First-principles data

When ordered Ga₀.₅Al₀.₅N in P3m1, No. 156 (+3% shear, axes [0001] and [11̄00]) is calculated with DFT (PBE), the energy relative to the unstrained structure is 3.077 meV per atom and the tangential stress is 2.927 GPa. We ran MACE-MPA-0+D3(BJ) (machine-learned potential) on Co2GeSi in P21 (-0.75% uniaxial strain along [100]) and found that its energy relative to the unstrained structure is 0.610 meV per atom and its uniaxial tensile stress (negative in compression) is -2.356 GPa. We ran DFT (PBEsol) on ZrSiC2 in P3m1 (+2% biaxial strain in the (0001) plane, other dimensions held) and found that its energy relative to the unstrained structure is 11.52 meV per atom and its average of the two in-plane principal stresses (tension taken as positive) is 6.978 GPa. We ran PET-MAD-S 1.6+D3(BJ) (machine-learned potential) on ordered In₀.₇₅Ga₀.₂₅Se in P3m1, No. 156 (+1% biaxial strain parallel to (0001), zero out-of-plane strain) and found that its energy relative to the unstrained structure is 1.665 meV per atom and its average of the two in-plane principal stresses (tension taken as positive) is 0.924 GPa.